{"formula": "V_O + S near the interface of o-Hf0.5Zr0.5O2(100) on amorphous SiO2", "case": "0.7 Å into the orthorhombic Hf0.5Zr0.5O2 from interface 1", "xc": "HSE", "remark": "one site in one model; the defect moves or rebonds away from this site; this method missed its lab check", "isotropic Zr-91 hyperfine coupling constant of the atom with the largest spin density, charge state +5 [MHz]": -130.2}